DFT-HSE06 run on Fe4CoSi, film with its surfaces parallel to the (101) planes, about 11 Å thick (on the ordered crystal's own axes), with Mn for the outermost Fe (remark: doubtful) finished: work function = 3.41 eV
HISS+SOC run on (100) LuAu3 surface (Pmmn, no. 59), 4.9 Å film finished: work function = 4.40 eV
DFT-PBEsol run on (100) SmCuSb2 surface (P4/nmm, no. 129), 4.3 Å film finished: work function = 3.72 eV
DFT-r2SCAN run on (001) NiPt surface (I4_1/amd, no. 141), 7.6 Å film (remark: doubtful) finished: work function = 5.30 eV
DFT-r2SCAN run on (110) ScPtAgIn surface (F-43m, no. 216), 7.0 Å film finished: work function = 4.21 eV
DFT (LDA) run on NiAgCu2Al6 (P3m1), (11-20) surface, 6.2 Å film finished: work function = 4.54 eV
DFT-PBEsol run on (11-20) IrRhCoNi surface (R3m, no. 160), 6.6 Å film finished: work function = 4.68 eV
DFT-r2SCAN run on (10-10) Ca2PdAl3 surface (P6_3/mmc, no. 194), 14.5 Å film finished: work function = 2.93 eV
DFT-r2SCAN run on Pt7Ni2, (11-20) film, about 7 Å thick ({211} on the underlying cubic axes) (remark: doubtful) finished: work function = 5.41 eV
HSEsol run on (11-20) CaLaNi4Ge2 surface (P-6m2, no. 187), 8.1 Å film finished: work function = 3.71 eV
DFT-PBEsol run on (100) SrCuZnGe2 surface (P4/nmm, no. 129), 4.3 Å film (remark: doubtful) finished: work function = 3.74 eV
DFT-HSE06 run on (10-10) Sc4RhAu2Ag surface (R-3m, no. 166), 6.8 Å film finished: work function = 3.39 eV